DFT results

| formula | case | method | remark | Lu incorporation energy from bixbyite Lu$_2$O$_3$ with monoclinic HfO$_2$ formed [eV per Lu] | ΔE$_{vac}$(doped) − ΔE$_{vac}$(undoped) with ΔE$_{vac}$ taken as dopant-side face minus far face [eV] |
|---|---|---|---|---|---|
| a free-standing (101) film of 6 cation layers cut from tetragonal (P42/nmc) Hf0.5Zr0.5O2 | indexed on a 3.6 × 3.6 × 5.2 Å cell, Hf and Zr in alternate planes, bare, doped with 2 Lu for Hf and 1 O vacancy per 45 Å² cell, dopants in the second cation layer | LDA on r2SCAN+rVV10 geometries | not checked against measurements | -0.599 | -0.95 |